Calculated properties

- am-InGaZnO4, O atom (bonded to 1 Ga and 2 Zn; to 1 In, 1 Ga and 2 Zn without the defect; 2.25 Å from the defect) at interstitial H (charge -1; as a hydroxyl; nearest metals Zn at 2.4 Å, Ga at 2.6 Å, In at 2.6 Å, In at 2.9 Å and Zn at 3.2 Å): DFT (r2SCAN) (remark: not checked against measurements; a learned potential made the glass; it may ionize in a larger cell; metals trap two of the electrons, and in HSE06 such forms are almost never as stable as charge +1; includes a lasting rearrangement of the glass; without the cell's charged background, about 0.2 eV higher per unit of positive charge; with the core hole its sign may differ) initial-state ΔBE(O 1s) vs. the O mean in the defect-free film -0.33 eV, O 1s BE shift (initial state only, same atom, defective minus pristine) -0.45 eV
- a-InGaZnO (In:Ga:Zn = 2:1:3), Zn atom (bonded to 4 O; 3.24 Å from the defect) at interstitial H (charge -1; as H on metal; nearest metals Ga at 1.7 Å, Zn at 2.0 Å, Zn at 2.4 Å, Zn at 2.8 Å and Zn at 3.2 Å): DFT (r2SCAN) (remark: not checked against measurements; a learned potential made the glass; usually not the lowest form at this charge; without the cell's charged background, about 0.2 eV higher per unit of positive charge; with the core hole its sign may differ) initial-state ΔBE(Zn 1s) vs. the Zn mean in the defect-free film 0.14 eV, Zn 1s BE shift (initial state only, same atom, defective minus pristine) -0.05 eV
- gas-phase dissociation AlMe(OH2)⁺ → AlMe + H2O⁺: ωB97M-V//ωB97X-D3(BJ) (remark: not checked against measurements) dissociation energy (T = 0 K) 6.18 eV
- RuAl intermetallic in Pm-3m, Pt substitutional on Ru: r2SCAN + defect scattering theory (remark: not checked against measurements) dilute-limit defect resistivity per at.% 1.32 μΩ cm per at.%
- one Ag atom on a free-standing pristine WS2 monolayer with the trigonal prismatic 1H structure: RPBE on r2SCAN+rVV10 geometries (remark: not checked against measurements) Eb for penetration through the sheet, from the landing site 8.09 eV
- amorphous Si3N4, surface groups: 4.3 NH2/nm² + 4.3 NH/nm², reaction N-H* + Ru(EtCp)(dmpd) → N-Ru(EtCp)* + Hdmpd (Ru(EtCp)(dmpd) = (2,4-dimethylpentadienyl)(ethylcyclopentadienyl)ruthenium), 1.16 nm² of surface per supercell: HSE06-D3(BJ)//r2SCAN+rVV10 (remark: not checked against measurements; its edge-sharing tetrahedra may be unusually reactive; one patch of a glass that a learned potential made; the slab has a lower form) adsorbed-product state energy with respect to the isolated reactants -0.29 eV, energy of the separated products relative to the separated reactants 1.50 eV, ΔE_des (gaseous product) 1.80 eV
- c-Si, Ge–vacancy pair, total magnetic moment 0 μB for q = 0 and 1 μB for q = -1, metastable configuration at q = -1: hybrid DFT (HSE06) (remark: the spin is unsure) ΔQ in the one-dimensional configuration coordinate diagram (0/-1) 3.06 amu^½ Å, maximum atomic displacement between charge states 0 and -1 0.24 Å
- α-cristobalite SiO2(101) at a hydroxyl coverage of 4.9 nm⁻² (one OH per silanol Si), reaction O-H* + SiHCl3 → O-SiCl3* + H2 (first ligand exchange), simulation box cross-sectional area: 1.63 nm2: transition-state theory on RPBE//r2SCAN+rVV10 (remark: r2SCAN+rVV10 missed its lab check on barriers) log10 of the number of barrier crossings per second per free site from the gas at 1 Torr and 100 °C -22.2, log10 of the number of barrier crossings per second per free site from the gas at 1 Torr and 200 °C -17.3, log10 of the number of barrier crossings per second per free site from the gas at 1 Torr and 300 °C -14.2, log10 of the number of barrier crossings per second per free site from the gas at 1 Torr and 400 °C -11.9
- BaHg in Pm-3m, r2SCAN structure: DFT (r2SCAN) ballistic conductance per unit area across the (001) plane 0.485 ×10¹⁵ S/m², ballistic conductance per unit area across the (110) plane 0.522 ×10¹⁵ S/m², ballistic conductance per unit area across the (111) plane 0.547 ×10¹⁵ S/m²
- surface reaction H2* + F* → HF* + H* on the Si-terminated tetragonal WSi2(112) surface: r2SCAN+rVV10//rev-vdW-DF2 (remark: not checked against measurements) energy of reaction with all species adsorbed separately 1.00 eV
- gas-phase dissociative ionization e⁻ + Ru(chd)(CO)3 → Ru(chd)(CO)2 + CO⁺ + 2 e⁻, chd: 1,3-cyclohexadiene: PBE0-D3(BJ)//ωB97X-D3(BJ) (remark: not checked against measurements) thermochemical threshold at 0 K 15.79 eV
- (-111)-oriented monoclinic HfO2 after surface hydroxylation (2.3 × 10¹⁴ terminal and 2.3 × 10¹⁴ bridging OH groups/cm²), Br atom (in Br2Hf; bonded to Hf, and to Hf of the surface; accepting an H bond from O) of the adsorbed product of the step O-H* + O-HfBr3* → (O)2HfBr2* + HBr (earlier: HfBr4 binds at O-H and loses Br as HBr), 0.76 nm⁻² coverage: r2SCAN+rVV10 (remark: the product may have lower forms) Br-Hf bond distance 2.72 Å, d(Br–Hf_surf) 2.93 Å, acceptor···H separation in the H bond accepted from O–H 2.55 Å, height z (z = 0 at the top heavy atom of the adsorbate-free surface) 1.1 Å